1. Sc$_{2}$TiSiO$_{7}$ [Cm], (0 1 0) face, 4.3 Å thick: r²SCAN electron affinity 1.8 eV
2. InGaSe2 [R3m], sheet, 2 layers: HSE06@PBE (remark: doubtful) electron affinity 4.4 eV
3. NaAgO$_{2}$ [C2/m], (1 0 0) face, 11.2 Å thick: PBEsol electron affinity 4.9 eV
4. ZrNF [F$\bar{4}$3m], (1 1 0) face, 5.5 Å thick: PBE electron affinity 2.3 eV
5. Sb2S2BrI, Se substituting for I in a sheet, 16.7% Se: HSEsol electron affinity 5.6 eV
6. Al$_{3}$N$_{2}$P [Imm2], (1 0 0) face, 10.0 Å thick: LAK electron affinity 3.3 eV
7. wurtzite-derived ZnSiN$_{2}$, (0 1 0) face, 12.5 Å thick: LDA electron affinity 3.4 eV
8. LiAgCl2 [P4/mmm], (110) surface, 8.0 Å film: MS2 electron affinity 3.2 eV